Calculated properties

| formula | case | method | remark | result |
|---|---|---|---|---|
| amorphous Al2O3 with 7.2 OH per nm² | Si atom (bonded to 4 I, and to O of the surface) of intact adsorbed SiI4, coverage 0.90 per nm² | HSE06 ΔSCF on r2SCAN+rVV10 geometries | not checked against measurements; one small patch, and a learned potential made the glass; the surface is metastable, as it has a lower form; at best metastable, as a reacted form is lower | EB(Si 2p3/2) − EB(Si 2p3/2 of Si bonded to 4 I in gas-phase SiI4) -1.65 eV |
| Si(100)-(2×1), with one F on each dimer atom | Si atom (in C3H9Si; bonded to 3 C, and to F of the surface) of reacted SiHMe3 (split into C3H9FSi (with F from the slab, with no bond to the surface) and H (on Si)), coverage 0.85 per nm² | HSE06 ΔSCF on r2SCAN+rVV10 geometries | not checked against measurements; other products may be lower | core-level Si 2p3/2 binding-energy shift (relative to Si bonded to H and 3 C in gaseous SiHMe3) 1.16 eV |
| bare CoSi2(111), ending in a Si-Co-Si trilayer | Si atom (in C2H6ClSi; bonded to 2 C and Cl, and to Co of the surface) of reacted SiMe2Cl2 (split into C2H6ClSi (on Co) and Cl (on Co and Si)), coverage 0.91 per nm² | RPBE ΔSCF on r2SCAN+rVV10 geometries | not checked against measurements; other products may be lower | core-level Si 2p3/2 binding-energy shift (relative to Si bonded to 2 C and 2 Cl in gaseous SiMe2Cl2, after adding the adsorbate-free surface's work function) -2.86 eV |
| OH-terminated amorphous InGaZnO4 (6.9 OH nm⁻²) | Si atom (in ClHSi; bonded to H and Cl, and to 2 O of the surface) of the adsorbed product of the step O-H* + O-SiHCl2* → (O)2SiHCl* + HCl (earlier: SiHCl3 binds at O-H and loses Cl as HCl), adsorption density 0.86 nm⁻² | r2SCAN ΔSCF on r2SCAN+rVV10 geometries | not checked against measurements; one small patch, and a learned potential made the glass; the surface is metastable, as it has a lower form; the product may have lower forms | shift in silicon 2p3/2 binding energy from that of silicon bonded to H and 3 Cl in SiHCl3 vapour -2.68 eV; initial-state part of the Si 2p3/2 shift (relative to Si bonded to H and 3 Cl in gaseous SiHCl3) -1.89 eV; final-state (screening) part of the Si 2p3/2 shift (relative to Si bonded to H and 3 Cl in gaseous SiHCl3) -0.79 eV |
| SiO2 (amorphous, Si-CH3 coverage 4.1 nm⁻²) | Si atom (in a molecule with no bond to the surface; bonded to 3 O and C) of intact adsorbed (3-aminopropyl)triethoxysilane, adsorption density 0.69 nm⁻² | PBEsol ΔSCF on r2SCAN+rVV10 geometries | not checked against measurements; one small patch, and a learned potential made the glass | core-level Si 2p3/2 binding-energy shift (relative to Si bonded to 3 O and C in gaseous APTES) -0.48 eV |
| β-Si3N4(0001) (6.0 NH2/nm², 6.0 NH/nm²) | Si atom (in Cl2Si; bonded to 2 Cl, and to N of the surface) of the adsorbed product of the step N-SiCl3* + H → N-SiCl2* + HCl (earlier: SiCl4 binds at N-H and loses Cl as HCl), adsorption density 0.67 nm⁻² | PBEsol ΔSCF on r2SCAN+rVV10 geometries | not checked against measurements; the product may have lower forms; less sure, as electrons probably drifted into a level that the hole pulls down | EB(Si 2p3/2) − EB(Si 2p3/2 of Si bonded to 4 Cl in gas-phase SiCl4) -3.89 eV |
| clean Ge(100)-p(2×2) with buckled dimers | Si atom (in H8NSi3; bonded to 2 H and N, and to Ge of the surface) of reacted trisilylamine (split into H8NSi3 (on Ge) and H (on Ge)), adsorption density 0.78 nm⁻² | PBEsol ΔSCF on r2SCAN+rVV10 geometries | not checked against measurements; other products may be lower | shift in Si 2p3/2 binding energy from that of Si bonded to 3 H and N in SiH3(NSi2H6) vapor -1.58 eV |
| pristine Ru(0001) | Si atom (in C3H9Si; bonded to 3 C, and to 3 Ru of the surface) of reacted SiHMe3 (split into C3H9Si (on Ru) and H (on Ru)), adsorption density 0.99 nm⁻² | r2SCAN ΔSCF on r2SCAN+rVV10 geometries | not checked against measurements; other products may be lower | core-level Si 2p3/2 binding-energy shift (relative to Si bonded to H and 3 C in gaseous SiHMe3, after adding the adsorbate-free surface's work function) -1.29 eV; initial-state part of the Si 2p3/2 shift (relative to Si bonded to H and 3 C in gaseous SiHMe3, after adding the adsorbate-free surface's work function) 1.61 eV; final-state (screening) part of the Si 2p3/2 shift (relative to Si bonded to H and 3 C in gaseous SiHMe3, after adding the adsorbate-free surface's work function) -2.90 eV |
| pristine Co(0001) | Si atom (in Cl2Si; bonded to 2 Cl, and to 2 Co of the surface) of reacted SiCl4 (split into Cl2Si (on Co) and 2 × Cl (on Co)), adsorption density 1.19 nm⁻² | r2SCAN ΔSCF on r2SCAN+rVV10 geometries | not checked against measurements; other products may be lower | Si 2p3/2 chemical shift from silicon bonded to 4 Cl in the free SiCl4 molecule, vacuum-referenced by adding the adsorbate-free surface's work function -4.75 eV; silicon 2p3/2 chemical shift (initial-state part, relative to silicon bonded to 4 Cl in SiCl4 vapour, after adding the work function of the surface without adsorbates) -1.42 eV; relaxation contribution to the Si 2p3/2 chemical shift relative to Si bonded to 4 Cl in the free SiCl4 molecule, after addition of the adsorbate-free substrate's work function -3.33 eV |
| Ir(111), with a quarter layer of O in fcc hollows (2×2) | Si atom (in C3H9Si; bonded to 3 C, and to O of the surface) of reacted SiMe3Cl (split into C3H9Si (on O) and Cl (on Ir)), coverage 0.98 per nm² | RPBE ΔSCF on r2SCAN+rVV10 geometries | not checked against measurements; other products may be lower | Si 2p3/2 CLS (reference: Si bonded to 3 C and Cl in gaseous SiMe3Cl, adsorbate-free surface WF added) -1.13 eV |
| Mo(110), with half a layer of O in threefold hollows (2×1) | Si atom (in C2H8NSi; bonded to 2 H and N, and to O of the surface) of reacted SiH3(NMe2) (split into C2H8NSi (on Mo and O) and H (on Mo)), coverage 0.89 per nm² | RPBE ΔSCF on r2SCAN+rVV10 geometries | not checked against measurements; other products may be lower | core-level Si 2p3/2 binding-energy shift (relative to Si bonded to 3 H and N in gaseous SiH3(NMe2), after adding the adsorbate-free surface's work function) 0.00 eV |
| bare RuAl(110) | Si atom (bonded to 2 H and 2 I) of intact adsorbed SiH2I2, coverage 1.00 per nm² | RPBE ΔSCF on r2SCAN+rVV10 geometries | not checked against measurements; at best metastable, as a reacted form is lower | EB(Si 2p3/2) + Φ(adsorbate-free surface) − EB(Si 2p3/2, Si bonded to 2 H and 2 I in SiH2I2 gas) -2.22 eV |
| clean TiN(100) slab | Si atom (in C3H9Si; bonded to 3 C, and to N of the surface) of the adsorbed product of the step SiMe3Cl → SiMe3* + Cl*, adsorption density 0.86 nm⁻² | PBEsol ΔSCF on r2SCAN+rVV10 geometries | not checked against measurements; the product may have lower forms | Si 2p3/2 CLS (reference: Si bonded to 3 C and Cl in gaseous SiMe3Cl, adsorbate-free surface WF added) -2.55 eV |
| hydroxylated m-HfO2(-111) slab with 2.3 singly coordinated and 2.3 bridge-bonded OH groups per nm² of surface | Si atom (in Cl5Si2; bonded to 2 Cl and Si, and to 2 O of the surface) of the adsorbed product of the step O-H* + Si2Cl6 → O-Si(SiCl3)Cl2* + HCl (SiCl3 = trichlorosilyl), adsorption density 0.76 nm⁻² | r2SCAN ΔSCF on r2SCAN+rVV10 geometries | not checked against measurements; the product may have lower forms | Si 2p3/2 core-level shift (CLS) from the line of Si with bonds to 3 Cl and to Si in gas-phase Si2Cl6 -2.34 eV; initial-state contribution to the Si 2p3/2 core-level shift relative to Si bonded to 3 Cl and Si in gas-phase Si2Cl6 -1.21 eV; Si 2p3/2 BE shift due to final-state effects (ref. Si bound to 3 Cl and Si in Si2Cl6 vapour) -1.13 eV |
| clean NiAl(110) slab | Si atom (bonded to 4 O, and to Ni of the surface) of intact adsorbed Si(OEt)4, adsorption density 1.08 nm⁻² | r2SCAN ΔSCF on r2SCAN+rVV10 geometries | not checked against measurements; partly dissociated, with a bond stretched by over 18% | core-level Si 2p3/2 binding-energy shift (relative to Si bonded to 4 O in gaseous Si(OEt)4, after adding the adsorbate-free surface's work function) -0.98 eV; initial-state part of the Si 2p3/2 shift (relative to Si bonded to 4 O in gaseous Si(OEt)4, after adding the adsorbate-free surface's work function) 1.89 eV; final-state (screening) part of the Si 2p3/2 shift (relative to Si bonded to 4 O in gaseous Si(OEt)4, after adding the adsorbate-free surface's work function) -2.87 eV |
| pristine W(110) | Si atom (bonded to 3 H and N, and to 2 W of the surface) of intact adsorbed trisilylamine, adsorption density 0.88 nm⁻² | PBEsol ΔSCF on r2SCAN+rVV10 geometries | not checked against measurements; partly dissociated, with a bond stretched by over 18%; at best metastable, as a reacted form is lower | ΔBE(Si 2p3/2) vs. Si bonded to 3 H and N in SiH3(NSi2H6)(g) (adsorbate-free surface work function added) -1.69 eV |
| pristine Cu(111) | Si atom (bonded to 2 Cl, and to 3 Cu of the surface) of intact adsorbed SiCl2, adsorption density 1.14 nm⁻² | RPBE ΔSCF on r2SCAN+rVV10 geometries | not checked against measurements; at best metastable, as a reacted form is lower | Si 2p3/2 chemical shift from silicon bonded to 2 Cl in the free SiCl2 molecule, vacuum-referenced by adding the adsorbate-free surface's work function -4.06 eV |